Within r²SCAN+rVV10, a surface In atom (bonded to 5 O, and to Cl of the adsorbate; 1.3 Å below the adsorbate-free surface's top heavy atom) beside reacted HfCl4 (split into Cl3Hf (on In and O) and Cl (on In)) on OH-terminated bixbyite In2O3(111) with a bridging OH density of 3.4 nm⁻² (surface coverage 0.56 nm⁻²) (remark: other products may be lower) is found to have a distance from In to its nearest bonded O neighbour of 2.07 Å, a longest In–O bond length of 2.28 Å and an In(surface)-Cl(adsorbate) bond distance of 2.80 Å.